PET-MAD (a learned potential) gives the Si⁰–Si²⁺–O pathway for silicon migration in model D of the Si(110)–SiO₂ interface (case 40: r_Si–Si = 2.34 Å, θ_Si–O–Si = 140°) strained by +3.0% an energy change in the hop of 0.373 eV and a migration barrier of 0.548 eV.
r2SCAN (VASP, relaxed, k points: 4) predicts that Se substituting for Si on the film side of the interface between Si and amorphous Ti₀.₅₀Si₀.₅₀ (sample 21, site 10, coordinated by 7 Ti and 2 Si) has a segregation energy from the bulk of -1.40 eV, a shift of the electron barrier of -0.0578 eV and a volume added by the dopant of 4.93 Å³.
kinetic Monte Carlo on PET-MAD (a learned potential) gives atomic oxygen on the V(110) surface following a 3 L O₂ exposure at 250 K an oxygen coverage of 0.58 ML.
PET-MAD (a learned potential) gives Ge hopping along Si¹⁺-O-Si³⁺ at a Si(110)/SiO2 interface, model D (across 25: Si-O-Si 152°) at -4.0% strain a formation energy relative to the atom in crystalline Si of 3.00 eV and a migration barrier of 1.71 eV.